Al1 Ni1 (Pm-3m), Ti diffusion by exchange with a vacancy, on Ni's site, paired with a vacancy of Ni by DFT (r2SCAN) (remark: not checked against measurements) => solute–vacancy binding energy (positive = attractive) 0.16 eV
amorphous InGaZnO4, Zn atom (bonded to 4 O; 3.55 Å from the defect) at an O vacancy (charge +2; the missing O was bonded to 3 In and 1 Ga; nearest metals In at 2.2 Å, Ga at 2.2 Å, In at 2.4 Å, In at 2.9 Å and Zn at 3.5 Å) by DFT (r2SCAN) (remark: not checked against measurements; a learned potential made the glass; without the cell's charged background, about 0.2 eV higher per unit of positive charge; with the core hole its sign may differ) => initial-state contribution to the Zn 1s binding energy shift from the average over Zn atoms in the defect-free film 0.41 eV, Zn 1s BE shift (initial state only, same atom, defective minus pristine) 0.19 eV
(01-12) surface of InF3, reaction InI* + F* + HI(g) → InI2* + HF(g) at a top In atom (originally bonded to 6 F), 1.17 nm² cell by ωB97M-V//r2SCAN+rVV10 (remark: not checked against measurements; a state may be metastable) => ΔE of ligand uptake -0.01 eV
H/Si(100)-(2×1) at one H per dimer atom, SiH4 adsorbed, 1.18 nm² cell by transition-state theory on HSE06-D3(BJ)//r2SCAN+rVV10 (remark: not checked against measurements) => log10(k_des/s⁻¹) for molecular desorption at 150 °C 11.7, log10(k_des/s⁻¹) for molecular desorption at 250 °C 12.1, log10(k_des/s⁻¹) for molecular desorption at 350 °C 12.4, log10(k_des/s⁻¹) for molecular desorption at 450 °C 12.6